First-principles data

Formula, Space group, Theory, Splitting of the top two valence bands [eV]
K2Li2TeSe, P4mm, r2SCAN+rVV10, 0.00
Li8GeO6, P63cm, r²SCAN, 0.00